Calculated properties

AM05 gives Fe13Mn3 intermetallic [P4/mmm, no. 123] (remark: doubtful: it includes the strain energy of another functional's geometry) a ΔHf of 0.05 eV per atom.

DFT (r2SCAN) gives scandium lead niobium oxide (ScPb2NbO6) [Pmm2, no. 25] (remark: doubtful) a me* of 0.99 mₑ.

hybrid DFT (HSE06) gives Li2TiWO6 [P4/m] a calculated min. direct gap of 3.261 eV.

PBE+D3(BJ) gives indium aluminum antimonide (InAlSb2) [P-4m2, no. 115] (under uniaxial strain of +1% in the [100] direction) a directionally averaged hole effective mass (harmonic mean) of 0.079 mₑ, an energy relative to the unstrained structure of 0.670 meV per atom and an applied uniaxial stress (σ > 0 for tension) of 0.658 GPa.